Simulation summary

Compound	Space group	System	Method	Result
SiO(SeO₃)	C2/m	-	the Bethe-Salpeter equation (on r²SCAN's bands)	lowest singlet exciton binding energy from the Bethe–Salpeter equation 2.159 eV; energy of the lowest singlet exciton relative to the lowest triplet 749.1 meV; first bright exciton's oscillator strength in its most strongly absorbed polarisation 2.3 per nm³; total oscillator strength f_tot of the first bright exciton 0.76 per nm³; offset above S1 of the lowest singlet exciton that is not optically dark 91 meV; E(first bright exciton) − E(S1) 91 meV
ScAlO₃ perovskite	-	gap: HSE06	the Bethe-Salpeter equation (on r²SCAN's bands)	lowest singlet exciton binding energy from the Bethe–Salpeter equation 0.924 eV; E(first bright exciton) − E(S1) 96 meV; offset above S1 of the lowest singlet exciton that is not optically dark 96 meV; energy of the lowest singlet exciton relative to the lowest triplet 100.9 meV